Computed values

| Crystal | Case | Method | Remark | Quadrupole coupling C_Q of ¹⁷O [MHz] |
|---|---|---|---|---|
| InGaZnO4 (amorphous) | O atom (bonded to 1 In, 1 Ga and 2 Zn at 1.92 to 2.26 Å), quenched, defect-free, sample ID 7 | LAK on r²SCAN geometries | such values missed their lab check; a learned potential made the glass | -1.23 |